trinickel silicide (Ni$_{3}$Si) in Pm$\bar{3}$m, vacancy-assisted Mg migration, replacing nickel, with a nickel-site vacancy as its partner
functional: DFT-r2SCAN
QTAIM (Bader) net atomic charge of Mg at the saddle point: 1.59 e
magnetic moment of Mg at the transition state: 0 μB
relaxation volume at the saddle point: 4.7 Å³
d$_{min}$(Mg-Ni) at the TS: 2.35 Å
d$_{min}$(Mg-Si) at the TS: 2.61 Å

OH-terminated α-cristobalite SiO$_{2}$(101) with 4.9 single Si-OH groups per nm², band of the O-H stretch of weakly hydrogen-bonded OH bonded to Si (the higher in wavenumber of 2 such; 2 modes per cell) at the reacting site before the step O-H* + GaMe3 → O-GaMe2* + CH4, cell area 1.6 nm²
functional: DFT-PBEsol
remark: not checked against measurements
integrated IR absorption intensity per cell, polarised along the surface normal: 3.4 km/mol

wurtzite aluminium nitride in P6$_{3}$mc, $\mathrm{Na_{Al}}$ center, spin-polarized, total moment 2 μB at charge state +2 and 3 μB at charge state +1
functional: DFT-HSE06
remark: the spin is unsure; may be a broken-symmetry spin state; the carrier changes its orbital on the way; such barriers missed their lab check, and real ones can be far lower
height of the crossing point above the initial-state minimum in the configuration coordinate diagram, hole capture at q = +1: 0.08 eV
hole capture barrier from Marcus theory (initial charge state +1): 0.08 eV

diamond(111), with one H on each top C atom, etch step (*C)3CH + HCl(g) → (*C)2CHCl + *CH (HCl breaking the C-C back bond), 0.88 nm² cell
functional: HSE06-D3(BJ)//r2SCAN+rVV10
remark: not checked against measurements
E$_{ads}$ of the reactant (negative if bound): -0.16 eV

Mo impurity at the coincidence-matched Rh(111)/bilayer-graphene heterointerface, one solute atom per 0.81 nm², matched at 13:16 surface cells, rotated by 13.9°, graphene strained by -1.6% and -1.6%
functional: RPBE+D4
remark: the same calculation in r2SCAN missed its lab check; an idealized interface, with no sites tried inside the graphene; its dispersion energy is unsure; its electronic state is unsure
Rice-Wang strengthening energy per solute atom (positive = strengthening, negative = embrittling), solute remaining on the Rh surface: 0.07 eV

Si(111), with one H on each top Si atom, one impact of a neutral 25 eV Ar atom, incident along the normal, on a line that passes 1.72 Å from H 1.5 Å above the top and 1.72 Å from Si at the top, slab at 0 K, depths below the host's highest atom, negative above it
functional: r2SCAN molecular dynamics
remark: one trajectory, not a mean
projectile depth at 1.2 fs: -3.92 Å
projectile depth at 7.1 fs: -3.27 Å
projectile depth at 13 fs: -2.62 Å
projectile depth at 19 fs: -1.98 Å
projectile depth at 25.1 fs: -1.34 Å
projectile depth at 31.4 fs: -0.73 Å

amorphous ternary oxide containing indium and gallium in a mole ratio of 1 to 2, H atom (neighbours Ga at 1.54 Å (which has 4 O); nearest O at 2.34 and 2.38 Å) at an O vacancy holding one H (charge -1; as H on metal; the missing O was bonded to 1 In and 2 Ga; nearest metals Ga at 1.5 Å, In at 1.6 Å, Ga at 2.3 Å, Ga at 3.3 Å and In at 3.4 Å)
functional: HSE06 on r2SCAN geometries
remark: such values missed their lab check, which had only other elements; a learned potential made the glass; metals trap two of the electrons, and in HSE06 such forms are almost never as stable as charge +1
electric quadrupole coupling constant C_Q of the ²H nucleus: 0.074 MHz
quadrupolar asymmetry parameter η$_{Q}$: 0.08

strontium and silicon co-doped AlN, rocksalt phase, at 8.33% and 8.33% of the cation sites, respectively, stress-free, Al$_{40}$Sr$_{4}$Si$_{4}$N$_{48}$ SQS supercell, one configuration
functional: DFT (LDA)
remark: not checked against measurements
lattice parameter a: 4.138 Å

protolysis reaction IrF₆(g) + (CH₃)₂NNH₂(g) → Ir(CH₃N(CH₃)NH)F₅(g) + HF(g)
functional: ωB97M-V//ωB97X-D3(BJ)
remark: this method missed its lab check on transition metals' reaction enthalpies; spin-contaminated; strong spin-orbit coupling is left out
ΔH$_{rxn}$ at 298 K: -259.7 kJ mol⁻¹
Gibbs free energy of the products relative to the reactants at 100 °C and 1 bar: -260.2 kJ mol⁻¹
Gibbs free energy of the products relative to the reactants at 200 °C and 1 bar: -259.7 kJ mol⁻¹
Gibbs free energy of the products relative to the reactants at 300 °C and 1 bar: -259.3 kJ mol⁻¹
Gibbs free energy of the products relative to the reactants at 400 °C and 1 bar: -258.9 kJ mol⁻¹

MoSSe (Se-Mo-S upward) atop MoSSe (S-Mo-Se upward), AbA AbA stacked, under 1 GPa of vertical compressive stress, atomic planes lettered upward, capitals mark anions
functional: optB86b-vdW
remark: not checked against measurements; sensitive to the choice of valence shells
relative stacking enthalpy (AbA BcB set to zero): 98.27 meV per unit cell
interlayer spacing d (between the facing atomic planes): 3.663 Å

aqueous Si–N bond cleavage in Si(NH$_{2}$)(OH)$_{2}$-NH$_{2}$ (Si3N4 cluster model) by H2O with the assistance of NH$_{3}$, with 3 extra explicit water molecules and 1 M etchant, via an associative route
functional: ωB97M-V/SMD//B3LYP-D4
remark: this method missed its lab check
Gibbs free energy of the reactant complex relative to the separated reactants at 25 °C: 22.9 kJ mol⁻¹
Gibbs free energy of the first transition state (Si-O bond formation and H transfer) relative to the separated reactants at 25 °C: 51.5 kJ mol⁻¹
free energy of intermediate 1 (adduct) at 25 °C with respect to the separated reactants: 20.6 kJ mol⁻¹
ΔG of the second intermediate vs. separated reactants (adduct, 25 °C): -1.0 kJ mol⁻¹
Gibbs energy ΔG of the Si–N bond-breaking transition state TS3 at 25 °C referenced to infinitely separated reactants: 7.7 kJ mol⁻¹
product-complex free energy at 25 °C, referenced to the free reactants: -36.4 kJ mol⁻¹

α-Al2O3 in R-3c, Na on Al's site, charge 0, spin 1, about C1 symmetry, nucleus: Na with 6 O at 2.04 to 2.24 Å, part of the defect, 2.1 Å from the atom with the most spin
functional: PBEsol on HSE06 geometries
remark: the isotropic part lacks core polarization
isotropic hyperfine constant A$_{iso}$ of ²³Na: -4.36 MHz
anisotropic HFCC b for Na-23 (A$_{parallel}$ = a + 2b): -3.04 MHz

amorphous multicomponent oxide with In, Ga and Zn cations in a mole ratio of 5:1:3, O atom (bonded to 4 In; 3.31 Å from the defect) at interstitial H (charge +1; as a hydroxyl; nearest metals In at 2.5 Å, In at 2.6 Å, Zn at 2.6 Å, In at 2.7 Å and Zn at 2.7 Å)
functional: HSE06 on r2SCAN geometries
remark: such values missed their lab check; a learned potential made the glass
¹⁷O quadrupolar coupling constant C_Q: -1.68 MHz

platinum dialuminide (PtAl$_{2}$) in Fm$\bar{3}$m, $\mathrm{Cd_{Al}}$ center
functional: RPBE on r2SCAN geometries
remark: not checked against measurements
heat of solution of cadmium (references: bulk Cd and bulk Al): 1.28 eV

amorphous InGaZnO4 with 6.9 OH per nm², band of the O-H stretch of hydrogen-bonded OH bonded to Ga and In (one mode per cell) at the reacting site after the step O-H* + HfCl4 → O-HfCl3* + HCl, 1.2 nm² cell
functional: DFT-PBEsol
remark: such values missed their lab check in r2SCAN+rVV10; one small patch, and a learned potential made the glass; the product may have lower forms
wave number (harmonic): 2978 cm^-1

O_i near the a-Al$_{2}$O$_{3}$/a-InGaZnO$_{4}$ interface, 4.4 Å deep in the amorphous InGaZnO$_{4}$ measured from interface #1, number of bonds: 2 to O for charge +2 e, 2 to Ga and 1 to Zn for charge -2 e
functional: DFT-r2SCAN
remark: one site in one model; a metastable level in HSE06; the glass itself may hold the carrier; includes a wider rearrangement of the stack; the defect moves or rebonds away from this site; not converged with the cell's size; the same calculation in HSE06 missed its lab check
Fermi level above the amorphous InGaZnO$_{4}$ VBM at which charge states -1 and -2 have equal formation energy: 0.79 eV

atomic P on the stepped Ir(211) surface, 1.4 P atoms/nm², most stable site
functional: rev-vdW-DF2
Δz of P from the topmost clean-surface atoms (positive outward): 0.57 Å
closest phosphorus–iridium contact distance: 2.42 Å
P Bader charge: 0.12 e

the gas-phase oxidative addition RhCl3 + HBr → RhHBrCl3
functional: ωB97M-V//ωB97X-D3(BJ)
Eckart tunneling enhancement factor at 100 °C for the highest TS of the reaction on the triplet surface: 1.3
Eckart tunneling enhancement factor at 200 °C for the highest TS of the reaction on the triplet surface: 1.2
Eckart tunneling enhancement factor at 300 °C for the highest TS of the reaction on the triplet surface: 1.1
Eckart tunneling enhancement factor at 400 °C for the highest TS of the reaction on the triplet surface: 1.1

O vacancy near the interface of orthorhombic HfO$_{2}$(100) on amorphous Al$_{2}$O$_{3}$, 0.1 Å from interface 2 in a-Al$_{2}$O$_{3}$, coordinated by 2 Al and 2 Hf
functional: DFT-HSE06
remark: one site in one model; this method missed its lab check
spacing of the (q/q−1) and (q+1/q) charge transition levels, U_eff = ε(q/q−1) − ε(q+1/q), at q = 0: 1.28 eV
spacing of the (q/q−1) and (q+1/q) charge transition levels, U_eff = ε(q/q−1) − ε(q+1/q), at q = -1: 0.11 eV

amorphous multicomponent oxide with In, Ga and Zn cations in a mole ratio of 4:1:1, O atom (bonded to 3 In and 1 Ga; 2.73 Å from the defect) at an O vacancy holding two H (charge 0; as two H on metals; the missing O was bonded to 4 In; nearest metals In at 2.1 Å, In at 2.2 Å, In at 2.3 Å, In at 2.4 Å and Ga at 3.2 Å)
functional: DFT-r2SCAN
remark: such values missed their lab check; a learned potential made the glass; the sign means little, as η is near 1
¹⁷O quadrupolar coupling constant C_Q: -3.26 MHz
quadrupolar asymmetry parameter η$_{Q}$: 0.93

diamond-cubic germanium, $\mathrm{V_{Ge}}$-$\mathrm{Bi_{Ge}}$, most favourable atomic arrangement for each defect charge
functional: DD-r2SCAN
remark: the spin is unsure
lowest principal value of the defect elastic dipole, q = -1, Fermi energy at the valence-band maximum (expansion positive): -2.4 eV
second-largest principal value of the elastic dipole tensor P$_{ij}$ at q = -1 with the Fermi level at the valence band edge (positive sign for expansion): -2.4 eV
highest elastic dipole principal value for the defect with charge -1, Fermi level at the top of the valence band (expansion positive): -0.6 eV

gas-phase oxygen transfer Rh(hfac)(CO)2 + N2O → RhO(hfac)(CO)2 + N2, hfac: hexafluoroacetylacetonate
functional: ωB97X-D3(BJ)
remark: a species has a lower, rearranged form
reaction entropy change ΔS at 298 K and a pressure of 1 bar: 35.7 J/(mol K)
ΔZPE_rxn: -16.0 kJ mol⁻¹

yttrium- and tungsten-doped TiO$_{2}$ anatase (2 Y and 1 W in place of titanium in 16 formula units), most favorable arrangement found, P1 symmetry, no external stress
functional: r2SCAN+rVV10
remark: not checked against measurements
effective number of nearest neighbors around W: 5.6
maximum displacement d$_{max}$ of W from its ideal site: 0.30 Å
mean bond distance around Y: 2.206 Å
shortest Y–ligand distance: 2.118 Å
effective number of nearest neighbors around Y: 5.8
maximum displacement d$_{max}$ of Y from its ideal site: 0.09 Å

a parallel bilayer of MgBr2 sliding from AbC AbC to AbC BcA stacking, sites lettered from the bottom, anions in capitals
functional: optB86b-vdW
remark: not checked against measurements
lattice constant (fixed at the monolayer value): 3.826 Å

HfZrO4 in Pc, Ga on Hf's site next to La on Hf's site, polar orthorhombic phase, Hf and Zr in alternate (001) planes, charge -2
functional: DFT-r2SCAN
remark: such values missed their lab check
initial-state ΔE$_{B}$(O 1s) w.r.t. perfect crystal (one atom at r = 4.1 Å from defect center, higher-valued of 2 site types at this r): -0.45 eV

bare Co(0001), Al atom (bonded to 3 Cl, and to Co of the surface) of intact adsorbed AlCl3, coverage 1.19 per nm²
functional: PBEsol ΔSCF on r2SCAN+rVV10 geometries
remark: not checked against measurements; at best metastable, as a reacted form is lower
Al 2p3/2 BE shift from Al with 3 bonded Cl neighbors in AlCl$_{3}$ vapor (WF of the adsorbate-free surface added): -3.60 eV

Si–N bond cleavage by OH⁻ at SiF$_{2}$-NH in the SiF$_{2}$NH(SiH$_{2}$NH)$_{3}$ ring (silicon nitride cluster model) in aqueous solution, with 3 extra explicit water molecules and 1 M etchant, via an associative route
functional: ωB97M-V/SMD//B3LYP-D4
remark: this method missed its lab check; ωB97M-V's Si-N barriers are far below those from measured etch rates
largest free energy barrier at 25 °C measured from the reactants or any preceding minimum: 60.3 kJ mol⁻¹
log10 of the Eyring rate constant per bond (s⁻¹) at 25 °C and 1 M etchant: 2.2

substitutional Zr at a site 0.7 Å below the Mo(111) surface
functional: rev-vdW-DF2
remark: this method missed its lab check on pure metals
ΔE$_{sub}$ (Zr from Zr(s), Mo to Mo(s)): -0.31 eV
segregation energy relative to the equivalent site 5.2 Å below the surface (negative if this site is favored): -0.37 eV

gaseous Te(NEtMe)2, name: bis(ethylmethylamido)tellurium
functional: CCSD(T)//ωB97X-D3(BJ)
remark: not checked against measurements; the ion is at best metastable
adiabatic ionisation potential (AIP): 7.03 eV

reactant complex of the gas-phase protolysis WHCp2F + HF → WCp2F2 + H2, singlet spin state
functional: PBE0-D3(BJ)//ωB97X-D3(BJ)
remark: not checked against measurements
ΔH_298 with respect to the isolated reactants: -60.5 kJ mol⁻¹

antipolar orthorhombic (Pbca) ZrO2 with Ga on 6.25% of the cation sites and compensating vacancies on 1.56% of the O sites, clamped to the polar phase's (001) plane at 0% biaxial strain, in its own lowest orientation, one quasi-random Zr30Ga2O63 cell
functional: DFT-r2SCAN
remark: not checked against measurements
shortest pseudocubic lattice parameter: 5.036 Å
length of the middle pseudocubic axis: 5.062 Å
long-axis lattice parameter of the pseudocubic cell: 5.281 Å

Ga$_{2}$O$_{3}$ in the amorphous state, O atom (neighbours Ga at 1.81 Å (which has 4 O), Ga at 1.83 Å (4 O), Ga at 1.90 Å (3 O); 3.01 Å from the defect) at an O vacancy with one H 2.6 Å away (charge -1; as H on metal; the missing O was bonded to 4 Ga; the metals nearest to the vacant site are Ga at 1.5 Å, Ga at 1.8 Å, Ga at 2.3 Å, Ga at 2.3 Å and Ga at 3.3 Å)
functional: DFT-r2SCAN
remark: not checked against measurements; a learned potential made the glass; metals trap two of the electrons; without the cell's charged background, about 0.2 eV higher per unit of positive charge; with the core hole its sign may differ
initial-state O 1s core-level binding energy shift relative to the O average in the defect-free film: -0.23 eV
initial-state O 1s core-level binding energy shift relative to the same atom in the defect-free structure: -0.65 eV